[AM05] tetragonal ZrSnS₄ in P4̄m2, #115 (remark: doubtful: it includes the strain energy of another functional's geometry): formation energy = -0.81 eV atom⁻¹
[MACE-MPA-0 (machine-learned potential)] monoclinic Pt₄TiSi₃ in Pm, #6: formation energy = -0.68 eV atom⁻¹
[r2SCAN] cubic ordered In₀.₇₅Ga₀.₂₅P in P4̄3m, #215: formation energy = -0.40 eV atom⁻¹
[LDA] WMoO6 in Pmm2: formation energy = -2.37 eV atom⁻¹
[PBE] monoclinic TiPt₃Si₃Ge in Pm, #6 (remark: doubtful: it includes the strain energy of another functional's geometry): formation energy = -0.53 eV atom⁻¹
[PET-OMAD-S+D3(BJ) (machine-learned potential)] Al4TeSeS2 in P3m1, P3m1 order with 0% unlike pairs: formation energy = -0.60 eV atom⁻¹
[PET-OMat-S (machine-learned potential)] tetragonal ordered PbS₀.₈Se₀.₂ in I4̄m2, #119: formation energy = -0.40 eV atom⁻¹
[r2SCAN] orthorhombic RbThCuS₃ in Cmcm, #63: formation energy = -1.72 eV atom⁻¹
[MACE-MPA-0+D3(BJ) (machine-learned potential)] tetragonal ordered BaTi₀.₅Zr₀.₅O₃ in P4/mmm, #123: formation energy = -3.38 eV atom⁻¹
[TPSS] trigonal MoPt in P3̄m1, #164 (remark: doubtful: it includes the strain energy of another functional's geometry): formation energy = 0.08 eV atom⁻¹
[BLYP] hexagonal ZrMoS₄ in P6̄m2, #187 (remark: doubtful: it includes the strain energy of another functional's geometry): formation energy = -0.96 eV atom⁻¹
[PBE] trigonal ordered Mg₀.₃₇₅Zn₀.₆₂₅O in P3m1, #156, P3m1 order with 12% unlike pairs (remark: doubtful: it includes the strain energy of another functional's geometry): formation energy = -1.89 eV atom⁻¹
[PBE+U] monoclinic Mn₂FeTa₂O₈ in C2/c, #15: formation energy = -2.69 eV atom⁻¹
[PBE] monoclinic MgBeTe₄ in P2₁/c, #14: formation energy = -0.27 eV atom⁻¹
[PBE] Ca2TiSnO6 in P4/mmm (remark: doubtful: it includes the strain energy of another functional's geometry): formation energy = -2.49 eV atom⁻¹
[PET-OMAD-S (machine-learned potential)] trigonal In₄AlBP₆ in P3m1, #156: formation energy = -0.07 eV atom⁻¹
[PBEsol] orthorhombic ordered Sn₀.₅Ge₁.₅SiN₄ in Imm2, #44: formation energy = -0.39 eV atom⁻¹
[revPBE] rhombohedral ordered Mg₀.₅Zn₀.₅SiO₃ in R3, #146 (remark: doubtful: it includes the strain energy of another functional's geometry): formation energy = -2.23 eV atom⁻¹
[PET-OMAD-S (machine-learned potential)] trigonal Al₃PAs₂ in P3m1, #156: formation energy = -0.47 eV atom⁻¹
[PBE] hexagonal Pr₂Ni₁₂P₇ in P6̄, #174: formation energy = -0.74 eV atom⁻¹
[PET-MAD-S 1.6 (machine-learned potential)] tetragonal Tl₂CdGeTe₄ in I4̄2m, #121: formation energy = -0.37 eV atom⁻¹
[PBE] trigonal GaCu in P3m1, #156: formation energy = 0.03 eV atom⁻¹
[r2SCAN] monoclinic SnSiN₂O in Cc, #9: formation energy = -1.05 eV atom⁻¹
[SevenNet-l3i5 (machine-learned potential)] tetragonal In₂SbBi in P4̄m2, #115: formation energy = -0.04 eV atom⁻¹
[SevenNet-0 (machine-learned potential)] rhombohedral Cs₄GaPCl₁₂ in R3̄m, #166 (remark: doubtful: it relaxed to a cell whose proportions differ from the given one's by over 8%): formation energy = -1.43 eV atom⁻¹
[PBE] orthorhombic La₅Ni₆Ga₁₁ in Cmmm, #65: formation energy = -0.59 eV atom⁻¹
[r2SCAN] MgAuP in Pnma (remark: doubtful: it includes the strain energy of another functional's geometry): formation energy = -0.35 eV atom⁻¹
[r2SCAN] tetragonal PbSnGe₂ in P4̄m2, #115 (remark: doubtful: it includes the strain energy of another functional's geometry): formation energy = 0.15 eV atom⁻¹
[PET-MAD-S 1.6 (machine-learned potential)] C3Si3N8 in Pm: formation energy = -0.21 eV atom⁻¹
[PBEsol] VMn2Hf in Fm-3m: formation energy = -0.15 eV atom⁻¹
[r2SCAN] orthorhombic ordered In₀.₂₅Ga₀.₇₅P₀.₇₅Sb₀.₂₅ in Pmm2, #25 (remark: doubtful: it includes the strain energy of another functional's geometry): formation energy = -0.35 eV atom⁻¹
[SevenNet-0 (machine-learned potential)] monoclinic ordered InP₀.₃₇₅As₀.₂₅Sb₀.₃₇₅ in Pm, #6: formation energy = -0.15 eV atom⁻¹